DFT results

ordered W0.5Mo0.5Se2 (C2/m), two-dimensional crystal, layer count 1
functional: PBE+D3(BJ)
cleavage energy: 0.57 J/m²